DFT results

With PBEsol, we obtain for Eu2AuGe [#225] (+1.5% shear strain between [001] and [110]) a DOS near E_F (about ±0.2 eV) of 3.244 states/eV per atom, an average Fermi velocity of 0.794 10⁵ m/s, a spin polarisation in the vicinity of the Fermi level of 87.73 %, a maximum spin magnetic moment on a single atom of 6.472 μB, a strain energy of 0.555 meV per atom and a shearing stress (τ) of 0.504 GPa.
With PBEsol, we obtain for Ca3Hg2AsP3 [#8] a DOS near E_F (about ±0.2 eV) of 0.097 states/eV per atom.
With BEEF-vdW, we obtain for LiIr2AgO6 [R3] (-1% uniaxial strain along [11-20]) a DOS near E_F (about ±0.2 eV) of 0.644 states/eV per atom.
With AM05, we obtain for W4Ru3Ir [#42] a DOS near E_F (about ±0.2 eV) of 0.975 states/eV per atom.
Calculations on MgNi2Ga [#225] with WC yield a DOS near E_F (about ±0.2 eV) of 0.598 states/eV per atom, an average Fermi velocity of 5.383 10⁵ m/s, a stiffness matrix element C11 of 165.3 GPa and a stiffness matrix element C12 of 134.5 GPa.
Calculations on Ti3V2Hf3 [#71] with r2SCAN yield a DOS near E_F (about ±0.2 eV) of 1.836 states/eV per atom.
Calculations on Ti2PdCuGa4 [#38] (on the lattice of Ti2PdAuGa4) with r2SCAN yield a DOS near E_F (about ±0.2 eV) of 0.616 states/eV per atom.
With r2SCAN, we obtain for La2CoAg [#11] (+0.75% uniaxial strain along [010]) a DOS near E_F (about ±0.2 eV) of 0.696 states/eV per atom.
With r2SCAN, we obtain for TiCr2B4 [#71] (remark: doubtful: the average over energy may be far from the value at the Fermi level itself, and can even change the other way) a DOS near E_F (about ±0.2 eV) of 0.545 states/eV per atom.
With vdW-DF3-opt1, we obtain for PdNiIn2Bi [#156] (+2.25% biaxial strain in the (10-10) plane, other dimensions held) a DOS near E_F (about ±0.2 eV) of 0.528 states/eV per atom.
Calculations on Ti2FeN [#166] with r²SCAN+rVV10 yield a DOS near E_F (about ±0.2 eV) of 0.518 states/eV per atom, an average Fermi velocity of 2.863 10⁵ m/s, a spin polarisation in the vicinity of the Fermi level of 18.26 % and a maximum spin magnetic moment on a single atom of 2.271 μB.
Calculations on epsilon-Ni3N (-0.5% uniaxial strain along [1-100]) with HSE06 yield a DOS near E_F (about ±0.2 eV) of 0.327 states/eV per atom.